When the reaction CHCC* → CHC* + C* on Ir(211) is calculated with harmonic transition-state theory on rev-vdW-DF2 (remark: this method missed its lab check on barriers), the log10 of the forward rate constant in s⁻¹ at 200 °C is 1.4, the log10 of the forward rate constant in s⁻¹ at 300 °C is 3.4, the log10 of the forward rate constant in s⁻¹ at 400 °C is 4.8 and the log10 of the reverse rate coefficient in s⁻¹ per surface site at 300 °C, for unit coverages of the reacting species is -2.3.
When the homogeneous gas-phase silylation step Si(CH3)4 + Si2H6 → CH3Si(CH3)2SiH3 + SiH3CH3 is calculated with ωB97M-V//ωB97X-D3(BJ) (remark: not checked against measurements), the H(products) − H(reactants) at 298 K is 9.2 kJ mol⁻¹, the free enthalpy of reaction ΔrG at 100 °C and 1 bar is 2.7 kJ mol⁻¹, the free enthalpy of reaction ΔrG at 200 °C and 1 bar is 1.3 kJ mol⁻¹, the free enthalpy of reaction ΔrG at 300 °C and 1 bar is 0.1 kJ mol⁻¹ and the free enthalpy of reaction ΔrG at 400 °C and 1 bar is -1.0 kJ mol⁻¹.
When the reaction GaCH3(g) → GaCH3* (adsorption of a growth species) on clean AlN(10-10) (1.23 nm² cell) is calculated with r2SCAN+rVV10 (remark: not checked against measurements), the Ead (< 0 for a bound adsorbate) is -2.47 eV.
We ran r2SCAN on slip by 1/6[-1-12] on (111) in HfC (Fm-3m) (remark: not checked against measurements; this path leads to another fault) and found that its unstable stacking energy, atoms relaxed laterally as well as along the fault normal is 2923 mJ/m² and its fraction of the full slip at which the generalized stacking fault energy peaks, also relaxed laterally is 0.94.
We ran r2SCAN with HSE06 band edges on a Sn-for-Si substitution (SnSi) in sinoite (Si2ON2) (remark: such peaks were too low in GaN) and found that its peak photon energy emitted if hole capture by the -2 charge state is radiative is 2.58 eV.
When rutile-structured TiO2 with 2 lanthanum substituted for titanium and 1 missing oxygen atom per 8 formula units (lowest-energy ordering found, stress-free lattice, symmetry P1, ideal rutile axes chosen so that a ≤ b, single domain, mechanically clamped response at 0 K) is calculated with LDA (remark: the same calculation in r2SCAN+rVV10 missed its lab check; the rutile cell is probably only metastable; the rutile cell is partly reconstructed; undoped rutile TiO2 comes out much too soft), the differential permittivity along c averaged over fields from −1 to +1 MV/cm is 24.9, the field-induced polarization at 1 MV/cm along c (stiffer field polarity) is 2.09 μC/cm2, the energy storage density at 1 MV/cm in the stiffer direction along the c axis is 1.04 J/cm³, the induced polarization P_ind at E = 1 MV/cm (along c, softer polarity) is 2.15 μC/cm2 and the energy storage density at 1 MV/cm in the softer direction along the c axis is 1.08 J/cm³.
When the step in which adsorbed CH3NC(CH3)(O)NCH3 and adsorbed O react to give adsorbed CH3NC(CH3)(O)NCH2 and adsorbed OH on Co(0001) is calculated with rev-vdW-DF2, the dTS(C-H), breaking bond is 1.46 angstrom, the r(H···O) of the newly forming bond in the transition structure is 1.20 angstrom, the magnitude of the imaginary frequency at the transition state in the rigid-slab approximation is 1351 1/cm, the net Bader charge of the adsorbate at the transition state is -1.99 e and the ΔE_ZPE‡ for the forward reaction is -0.17 eV.
When the wurtzite polymorph of Al0.67Sc0.33N with P substituting for 8.33 of every 100 anions (fully relaxed, single Al32Sc16P4N44 SQS) is calculated with HSE06 on r2SCAN+rVV10 geometries (remark: this method missed its lab check), the theoretical Eg (counting any defect levels) is 2.90 eV.
We ran rev-vdW-DF2 with HSE06 band edges on Sn on Mg's site in MgO (Fm-3m) (with the pure elements as reservoirs) (remark: an unsure finite-size correction; not checked against measurements) and found that its defect formation enthalpy with the Fermi energy at midgap is 4.83 eV and its q minimizing the formation energy E_f(q) at EF = Eg/2 above the VBM is 2 e.
When an O atom (bonded to 1 In and 2 Zn; 3.35 Å from the defect) at an O vacancy (charge +2; the missing O was bonded to 1 In, 1 Ga and 1 Zn; nearest metals In at 2.3 Å, Zn at 2.5 Å, Ga at 2.7 Å, In at 3.4 Å and In at 3.5 Å) in amorphous In-Ga-Zn-O (In:Ga:Zn = 1:1:4) is calculated with LAK on r2SCAN geometries (remark: such values missed their lab check; a learned potential made the glass; the sign means little, as η is near 1), the ¹⁷O QCC (C_Q) is 3.21 MHz.
When an O atom (bonded to 2 In, 1 Ga and 1 Zn; 2.73 Å from the defect) at interstitial H (charge -1; as H on metal; nearest metals Zn at 1.7 Å, In at 1.8 Å, Zn at 2.8 Å, In at 2.8 Å and Ga at 2.9 Å) in InGaZnO4 in the amorphous state is calculated with r2SCAN (remark: such values missed their lab check; a learned potential made the glass; usually not the lowest form at this charge), the ¹⁷O QCC (C_Q) is -1.76 MHz and the asymmetry parameter of the nuclear quadrupole interaction is 0.78.
We ran r2SCAN ΔSCF on r2SCAN+rVV10 geometries on an O atom (in CHO2; bonded to C, and to Al of the surface) of reacted HCOOH (split into CHO2 (on Al) and H (on O)) on bare α-Al2O3 (0001) substrate (at a coverage of 0.73/nm²) (remark: not checked against measurements; other products may be lower) and found that its ΔBE(O 1s) vs. O bonded to C in HCOOH(g) is -1.59 eV, its O 1s binding-energy shift excluding final-state relaxation, relative to O bound to C in gaseous HCOOH is -0.29 eV and its O 1s final-state shift (screening part only) vs. C-bonded O in HCOOH(g) is -1.30 eV.